First-principles data

Calculations on a surface Zr atom (bonded to H and 6 O; 1.3 Å below the adsorbate-free surface's top heavy atom) beside reacted SiHMe3 (split into C3H9Si (on O) and H (on Zr)) on ZrO₂(1̄11) (monoclinic, clean surface) (coverage 0.75 per nm²) with r²SCAN ΔSCF on r²SCAN+rVV10 geometries (remark: its lab check passed, but had no case like this; its calibration, in a metal, may not carry over; other products may be lower; less sure for a transition metal in a compound) yield a core-level Zr 3d5/2 binding energy (from the vacuum level of the adsorbate-free surface, calibrated to one measured line) of 186.42 eV.